a-C:H with 36 at.% H (modeled as C₉₆H₅₄), one HF molecule, static structure, most stable location in one simulation box, center-to-nearest-atom distance in undisturbed glass: 2.6 Å, shortest contact: H···C 1.90 Å
functional: r2SCAN+rVV10
remark: the glass is a bond-switching model
maximum guest harmonic frequency in the frozen-host approximation: 3310 cm^-1
harmonic vibrational frequency of the guest's 2nd highest mode with the glass atoms frozen: 700 cm^-1
guest harm. vib. freq. (3rd highest, glass fixed): 610 cm^-1
4th highest harmonic frequency of the guest (host atoms fixed): 170 cm^-1
5th highest harmonic frequency of the guest (host atoms fixed): 70 cm^-1
6th highest harmonic frequency of the guest (host atoms fixed): 50 cm^-1

amorphous organosilicate dielectric (SiCOH) averaging 0.67 methyl groups per silicon atom (simulated as Si₂₇C₁₈O₄₅H₅₄), one HF molecule, transition state with closest guest–host pair H···O at 1.56 Å, in one cell's bottleneck centred 1.49 Å from the nearest atom of the glass without the guest
functional: r2SCAN+rVV10
remark: the glass is a bond-switching model; what the saddle joins is unconfirmed; a lower path may be missing; the top is approximate, as no saddle converged
maximum guest harmonic frequency in the frozen-host approximation: 3270 cm^-1
harmonic vibrational frequency of the guest's 2nd highest mode with the glass atoms frozen: 910 cm^-1
guest harm. vib. freq. (3rd highest, glass fixed): 740 cm^-1
4th highest harmonic frequency of the guest (host atoms fixed): 260 cm^-1
5th highest harmonic frequency of the guest (host atoms fixed): 140 cm^-1

vitreous SiO₂, one H2 molecule, transition state at a single cell's bottleneck: centre to nearest atom of the empty glass 2.25 Å, ring composition 9 Si and 9 O, shortest guest–glass separation H···O 2.18 Å
functional: r2SCAN+rVV10
remark: a learned potential made the glass
maximum guest harmonic frequency in the frozen-host approximation: 4460 cm^-1
harmonic vibrational frequency of the guest's 2nd highest mode with the glass atoms frozen: 740 cm^-1
guest harm. vib. freq. (3rd highest, glass fixed): 490 cm^-1
4th highest harmonic frequency of the guest (host atoms fixed): 370 cm^-1
5th highest harmonic frequency of the guest (host atoms fixed): 190 cm^-1

hydrogenated amorphous silicon carbonitride (SiCN:H) with 39% H (modelled as Si36N22C28H54), one Kr atom, at one cell's lowest site, centred 2.82 Å from the nearest atom of the undisturbed glass, closest contact Kr to H 2.85 Å, at rest
functional: r2SCAN+rVV10
remark: the glass is a bond-switching model
maximum guest harmonic frequency in the frozen-host approximation: 60 cm^-1
harmonic vibrational frequency of the guest's 2nd highest mode with the glass atoms frozen: 20 cm^-1
guest harm. vib. freq. (3rd highest, glass fixed): 20 cm^-1

hydrogenated amorphous silicon carbon nitride (SiCN:H) with 21 at.% H (model composition Si₄₆N₃₂C₂₆H₂₈), one Ne atom, static structure, most stable location in one simulation box, center-to-nearest-atom distance in undisturbed glass: 2.34 Å, shortest contact: Ne···H 2.35 Å
functional: r2SCAN+rVV10
remark: the glass is a bond-switching model; bonds of the glass change; counted from a lower form of the glass
maximum guest harmonic frequency in the frozen-host approximation: 70 cm^-1
harmonic vibrational frequency of the guest's 2nd highest mode with the glass atoms frozen: 30 cm^-1

H-free a-SiO_xC_y with 9 at.% C (cell composition Si₄₂C₁₀O₆₄), one Xe atom, static structure, most stable location in one simulation box, center-to-nearest-atom distance in undisturbed glass: 3.55 Å, shortest contact: Xe···O 3.56 Å
functional: r2SCAN+rVV10
remark: the glass is a bond-switching model
maximum guest harmonic frequency in the frozen-host approximation: 40 cm^-1
harmonic vibrational frequency of the guest's 2nd highest mode with the glass atoms frozen: 20 cm^-1
guest harm. vib. freq. (3rd highest, glass fixed): 20 cm^-1

Si₃₀C₁₀O₅₅H₃₀ model of organosilicate glass (SiCOH) with a methyl-to-silicon ratio of 1:3, one H2 molecule, static, min.-energy site, 1 cell, d(center–nearest atom) = 2.82 Å in pristine glass, min. contact d(H···H) = 2.76 Å
functional: r2SCAN+rVV10
remark: the glass is a bond-switching model
maximum guest harmonic frequency in the frozen-host approximation: 4350 cm^-1
harmonic vibrational frequency of the guest's 2nd highest mode with the glass atoms frozen: 270 cm^-1
guest harm. vib. freq. (3rd highest, glass fixed): 220 cm^-1
4th highest harmonic frequency of the guest (host atoms fixed): 190 cm^-1
5th highest harmonic frequency of the guest (host atoms fixed): 150 cm^-1

vitreous Si₄O₅N₂, one CH4 molecule, static structure, most stable location in one simulation box, center-to-nearest-atom distance in undisturbed glass: 2.53 Å, shortest contact: H···O 2.20 Å
functional: r2SCAN+rVV10
remark: a learned potential made the glass
maximum guest harmonic frequency in the frozen-host approximation: 3280 cm^-1
harmonic vibrational frequency of the guest's 2nd highest mode with the glass atoms frozen: 3150 cm^-1
guest harm. vib. freq. (3rd highest, glass fixed): 3120 cm^-1
4th highest harmonic frequency of the guest (host atoms fixed): 3020 cm^-1
5th highest harmonic frequency of the guest (host atoms fixed): 1560 cm^-1
6th highest harmonic frequency of the guest (host atoms fixed): 1550 cm^-1